- reaction Ru(cod)(CO)3* + O* → Ru(cyclo[CCH2CH2CHCHCH2CH2CH])(CO)3* + OH* on Ru(0001) precovered with 7.5 O per nm², 1.59 nm² cell, cod: 1,5-cyclooctadiene: optB88-vdW//rev-vdW-DF2 (remark: the same calculation in rev-vdW-DF2 missed its lab check on clean surfaces' barriers; a ligand is bound by another atom than usual) activation barrier from reactants adsorbed at infinite separation 1.80 eV
- the reaction Sc(acac)3* + H* → Sc(acac)2* + Hacac* on Al/Sc-terminated Al3Sc(111) precovered with 6.9 H per nm², 2.03 nm² cell, Hacac: acetylacetone (enol), acac: acetylacetonate: r²SCAN+rVV10//rev-vdW-DF2 (remark: the same calculation in rev-vdW-DF2 missed its lab check on clean surfaces' barriers; the saddle has no imaginary mode on a rigid slab; the layer rearranges into a higher form than its reference, and a lower one may exist; the search may have missed a lower arrangement of the layer; the barrier may be too low, as DFT didn't follow the whole path; DFT didn't follow the whole path) activation barrier from reactants adsorbed at infinite separation 2.32 eV
- reaction ScI* + H* → Sc* + HI* on Sc/Si-terminated ScSi(010) (axes c < a < b): r²SCAN+rVV10//rev-vdW-DF2 (remark: the same calculation in rev-vdW-DF2 missed its lab check; a lower minimum lies just before the saddle; the saddle is mainly another motion than the bond's breaking) activation barrier from reactants adsorbed at infinite separation 3.20 eV
- surface reaction Ni(tmeda)Cl2(a) + AlI2(a) → Ni(tmeda)Cl(a) + AlClI2(a) on a slab of Al-terminated NiAl(100), tmeda: tetramethylethylenediamine: r²SCAN+rVV10//rev-vdW-DF2 (remark: the same calculation in rev-vdW-DF2 missed its lab check; an adsorbate has partly split; the barrier may be far too high, as the path may not begin at the reactant's lowest pose; only an estimate, as no saddle converged; further bonds break past the saddle) activation barrier from reactants adsorbed at infinite separation 1.24 eV
- bimolecular surface step Ni(tmeda)Cl2* + B* → Ni(tmeda)Cl* + BCl* on Ni(111), tmeda: tetramethylethylenediamine: optB88-vdW//rev-vdW-DF2 (remark: the same calculation in rev-vdW-DF2 missed its lab check; the path may rise further; only an estimate, as no saddle converged) activation barrier from reactants adsorbed at infinite separation 0.15 eV
- reaction Ta((CH3)3CN)(N(CH3)2)N* + H* → Ta((CH3)3CN)N* + HN(CH3)2* on N-terminated ε-TaN(10-11): optB88-vdW//rev-vdW-DF2 (remark: the same calculation in rev-vdW-DF2 missed its lab check; the saddle is only one stage's, and another may be higher; DFT didn't follow the whole path) activation barrier from reactants adsorbed at infinite separation 2.37 eV
- reaction Hf(N(CH3)2)2(NH2)(Cp)* + H* → Hf(N(CH3)2)(NH2)(Cp)* + HN(CH3)2* on Hf/N-terminated HfN(100): rev-vdW-DF2 (remark: this method missed its lab check; a much lower path may exist) activation barrier from reactants adsorbed at infinite separation 1.95 eV
- reaction Al(CH3)* + H* → Al* + CH4* on Al-terminated D023-ZrAl3(110): RPBE//rev-vdW-DF2 activation barrier from reactants adsorbed at infinite separation 1.92 eV
- reaction H2* + I* → HI* + H* on Al/Cu-terminated θ-CuAl2(101): r²SCAN+rVV10//rev-vdW-DF2 (remark: the same calculation in rev-vdW-DF2 missed its lab check) activation barrier from reactants adsorbed at infinite separation 1.32 eV
- Rh(CH2CHCH2)3* + H* → Rh(CH2CHCH2)2* + CH3CHCH2* step on the (111) surface of Rh: rev-vdW-DF2 (remark: this method missed its lab check; the barrier may be far too high, as the path may not begin at the reactant's lowest pose; only an estimate, as no saddle converged) activation barrier from reactants adsorbed at infinite separation 0.85 eV
- reaction Ti(CH3CH(CH3)O)2* + H* → Ti(CH3CH(CH3)O)* + CH3CH(CH3)OH* on Si/Ti-terminated Ti5Si3(0001): RPBE//rev-vdW-DF2 (remark: the program warned about an electronic state) activation barrier from reactants adsorbed at infinite separation 3.00 eV
- Si2H6_ad + Br_ad → SiH3SiH2_ad + HBr_ad on HfSi(210) (Si-terminated, b < c < a): optB88-vdW//rev-vdW-DF2 (remark: the same calculation in rev-vdW-DF2 missed its lab check; an adsorbate has partly split) activation barrier from reactants adsorbed at infinite separation 1.83 eV
- the reaction CoH* + H* → Co* + H2* on Co/Si-terminated CoSi2(110): rev-vdW-DF2 (remark: this method missed its lab check; only an estimate, as no saddle converged) activation barrier from reactants adsorbed at infinite separation 0.36 eV
- CH3CH* + O* → CH2CH* + OH* step on the (100) surface of Ir: rev-vdW-DF2 (remark: this method missed its lab check) activation barrier from reactants adsorbed at infinite separation 0.88 eV
- MoBr4* + H* → MoBr3* + HBr* step on Si-terminated Mo3Si(110) bearing a H precoverage of 14.8 atoms per nm², lateral cell area: 1.35 nm²: rev-vdW-DF2 (remark: this method missed its lab check on clean surfaces' barriers; the layer rearranges into a higher form than its reference, and a lower one may exist; an adsorbed state may be short-lived; the barrier may be too high, as the path starts above the reactants' lowest state) activation barrier from reactants adsorbed at infinite separation 2.07 eV
- surface step MoCl4* + Si* → MoCl3* + SiCl* on an Mo(321) slab carrying 5.4 preadsorbed Si atoms per nm², lateral cell area: 1.11 nm²: optB88-vdW//rev-vdW-DF2 (remark: the same calculation in rev-vdW-DF2 missed its lab check on clean surfaces' barriers; it may split as it lands) activation barrier from reactants adsorbed at infinite separation 0.34 eV